crystal; symmetry; system; functional; remark; result
Si2V; #180; O_i diffusion, transport along [001], the axis of lowest mobility; r2SCAN + harmonic transition-state theory; "not checked against measurements; a lower path may have been missed"; "log10 of the diffusion coefficient in m²/s at 100 °C -16.7; log10 of the diffusion coefficient in m²/s at 400 °C -12.2; log10 of the diffusion coefficient in m²/s at 800 °C -10.1; diffusion activation energy Q (from the slope of the Arrhenius plot at 400 °C) 0.75 eV; common logarithm of the diffusion frequency factor D₀ in m²/s at 400 °C -6.6"
TiN; Fm-3m; P migration by the interstitial mechanism, at rest P takes a site of N and pushes that atom out; r2SCAN + harmonic transition-state theory; "not checked against measurements; the small cell strains the interstitial, raising its energy; the small cell strains the saddle, raising its energy; a lower path may have been missed; most of the impurity would be trapped at vacancies, so a measured diffusivity would be lower"; "log10 of the diffusion coefficient in m²/s at 100 °C -31.3; log10 of the diffusion coefficient in m²/s at 400 °C -20.3; log10 of the diffusion coefficient in m²/s at 800 °C -15.3; diffusion activation energy Q (from the slope of the Arrhenius plot at 400 °C) 1.82 eV; common logarithm of the diffusion frequency factor D₀ in m²/s at 400 °C -6.7"
Al3Ni2; #164; Cl_i diffusion, transport along [001], the axis of lowest mobility; r2SCAN+rVV10 + harmonic transition-state theory on rescaled r2SCAN geometries and vibrations; "not checked against measurements; the lowest interstitial has a host atom off its site, which may take a high barrier to reach; in the undisturbed crystal it would dissolve less, bind to vacancies much more strongly and perhaps move faster; the barrier for three-dimensional diffusion is at rougher settings; one hop wasn't confirmed by a DFT saddle, so a barrier may be higher; reaching this path from the most stable site may cost more"; "log10 of the diffusion coefficient in m²/s at 100 °C -50.6; log10 of the diffusion coefficient in m²/s at 400 °C -30.7; log10 of the diffusion coefficient in m²/s at 800 °C -21.5; diffusion activation energy Q (from the slope of the Arrhenius plot at 400 °C) 3.31 eV; common logarithm of the diffusion frequency factor D₀ in m²/s at 400 °C -6.0"
one oxygen atom introduced into the amorphous Ti38B25N37 structure; -; mean across supercells, quantum tunneling not included; RPBE + harmonic transition-state theory on rescaled r2SCAN geometries and vibrations; "not checked against measurements; a cell of the glass isn't fully settled; the settled glass's own saddles weren't calculated, which makes the barrier unsure; mostly host atoms move at a saddle, so the prefactor is poor; a most stable site has a host atom moved to another place, and a lower one may have been missed; a site's energy may be too low, if the glass itself settled; for H in metallic glasses such barriers are mostly above the measured ones; a learned potential made the glass; may be off by several orders of magnitude"; "log₁₀ D (D in m²/s) at 25 °C -59.6; log₁₀ D (D in m²/s) at 100 °C -49.0; log₁₀ D (D in m²/s) at 400 °C -30.2"
NbSi2; #180; P_i diffusion, P kicks out Si and occupies its site en route, parallel to [001], the direction of fastest transport; r2SCAN+rVV10 + harmonic transition-state theory on rescaled r2SCAN geometries and vibrations; "not checked against measurements; one saddle of the network is mostly a move of host atoms, with an assumed prefactor; most of the impurity would be trapped at vacancies, so a measured diffusivity would be lower"; "log10 of the diffusion coefficient in m²/s at 100 °C -17.1; log10 of the diffusion coefficient in m²/s at 400 °C -12.5; log10 of the diffusion coefficient in m²/s at 800 °C -10.3; diffusion activation energy Q (from the slope of the Arrhenius plot at 400 °C) 0.78 eV; common logarithm of the diffusion frequency factor D₀ in m²/s at 400 °C -6.6"
NTa; #189; O_i diffusion, O kicks out N and occupies its site during migration, slowest axis ∥ [001]; r2SCAN+rVV10 + harmonic transition-state theory on rescaled r2SCAN geometries and vibrations; "not checked against measurements; a lower path may have been missed"; "log10 of the diffusion coefficient in m²/s at 100 °C -73.2; log10 of the diffusion coefficient in m²/s at 400 °C -42.9; log10 of the diffusion coefficient in m²/s at 800 °C -28.8; diffusion activation energy Q (from the slope of the Arrhenius plot at 400 °C) 5.04 eV; common logarithm of the diffusion frequency factor D₀ in m²/s at 400 °C -5.2"
AlCTi2; #194; Ar_i diffusion, Ar kicks out Al and occupies its site during migration, slowest axis ∥ [001]; r2SCAN + harmonic transition-state theory; "not checked against measurements; one hop wasn't confirmed by a DFT saddle, so a barrier may be higher; a lower path may have been missed; most of the impurity would be trapped at vacancies, so a measured diffusivity would be lower"; "log10 of the diffusion coefficient in m²/s at 100 °C -86.8; log10 of the diffusion coefficient in m²/s at 400 °C -50.4; log10 of the diffusion coefficient in m²/s at 800 °C -33.6; diffusion activation energy Q (from the slope of the Arrhenius plot at 400 °C) 6.04 eV; common logarithm of the diffusion frequency factor D₀ in m²/s at 400 °C -5.2"
HfN; #225; P_i diffusion, host N pushed off its site and replaced by P in the relaxed initial state; r2SCAN + harmonic transition-state theory; "not checked against measurements; the small cell strains the interstitial, raising its energy; the small cell strains the saddle, raising its energy; most of the impurity would be trapped at vacancies, so a measured diffusivity would be lower"; "log10 of the diffusion coefficient in m²/s at 100 °C -49.7; log10 of the diffusion coefficient in m²/s at 400 °C -30.4; log10 of the diffusion coefficient in m²/s at 800 °C -21.4; diffusion activation energy Q (from the slope of the Arrhenius plot at 400 °C) 3.21 eV; common logarithm of the diffusion frequency factor D₀ in m²/s at 400 °C -6.4"